- intermetallic LaYBi2 [No. 12]: PBEsol computed band gap 0.0 eV
- Sr2Ga2Al2TeS7 [Cm], -2.4% uniaxial strain along [100]: r²SCAN0 computed band gap 4.6 eV
- AlB3As4 [R3m]: HSE06 computed band gap 0.8 eV
- intermetallic PtRhCuAl3 [No. 139]: HSEsol computed band gap 0.0 eV
- Rb2RuClBr5 [No. 107]: PBEsol computed band gap 0.0 eV
- ScAlTa2O8 (scandium aluminum tantalum oxide) [No. 10]: HSE06 computed band gap 3.8 eV
- intermetallic MnCo5 [No. 189]: PBEsol+SOC (remark: doubtful) computed band gap 0.0 eV
- ordered CdS0.2Se0.6Te0.2 [No. 160], ε_[11-20] = +1.2%, uniaxial: HSE06 computed band gap 0.8 eV
- Ge3C [R3m]: sX-LDA computed band gap 0.0 eV
- tetragonal SrC2 [I4/mmm], +2.4% biaxial strain in the (110) plane: GLLB-SC computed band gap 3.9 eV
- intermetallic Mg2Y3Sn [No. 164]: optB86b-vdW computed band gap 0.0 eV
- AuTlBr4 (gold thallium bromide) [No. 12], (010) plane strained biaxially by -2.25%, remaining dimensions unchanged: HSE06 computed band gap 1.2 eV
- CaCN2 [No. 194]: PBEsol+SOC computed band gap 3.4 eV
- intermetallic RuRh2Pt [No. 119]: PBEsol+SOC computed band gap 0.0 eV
- Pt3S4O2 [No. 146]: DD-r²SCANH computed band gap 1.5 eV
- Cu2HgSiSTe2Se [No. 8]: optB86b-vdW (remark: doubtful: the gap is so narrow that the bands may be crossed or inverted) computed band gap 0.1 eV